Calculated properties

DLPNO-CCSD(T)/CBS//B3LYP-D4 plus ωB97M-V/SMD solvation run on aqueous cleavage of the Si-Si bond of SiH2(NH2)-SiH3 (a cluster model of silicon-rich nitride) by water, extra explicit H2O: 3, medium: pure water, mechanism: associative (remark: this method missed its lab check; the change with temperature is unreliable) finished: log10 of the Eyring rate per bond in s⁻¹ (80 °C, in pure water) = -0.9, log10 of the Eyring rate per bond in s⁻¹ (160 °C, in pure water) = 0.1
RPBE ΔSCF on r2SCAN+rVV10 geometries run on adsorbate-free Co(0001), C atom (bonded to H and 2 C, and to 3 Co of the surface) of intact adsorbed CoCp2, 1.19 nm⁻² coverage (remark: its lab check passed, but had no case like this; partly dissociated, with a bond stretched by over 18%; at best metastable, as a reacted form is lower) finished: core-level C 1s binding energy (from the Fermi level, calibrated to one measured line) = 284.57 eV
DFT-r2SCAN run on Si, substitutional As complexed with substitutional As (As(Si)–As(Si)), net magnetization 1 μB (q = +1), 0 μB (q = 0) (remark: it has rearranged away from the named sites; the pair isn't bound at some charges; one vibration describes it poorly; such barriers missed their lab check, and real ones can be far lower) finished: classical capture barrier from the configuration-coordinate curves (hole capture at charge 0) = 0.00 eV
RPBE on r2SCAN geometries run on initially bare W(110), then modified (added H: 14.2 per nm²), recoil ejection of WH from the surface, kick along the outward normal to the group WH as a whole with ligands that it shared with its neighbours, which has 10 W-W, 2 W-H and 2 H-W bonds to the surface and whose W lies 1.10 Å below the highest atom, 0.85 nm² cell at 0 K (remark: the same calculation in r2SCAN missed its lab check on differences between elements' cohesive energies) finished: frozen-atom removal energy (to take neutral WH far away with every atom frozen) = 9.50 eV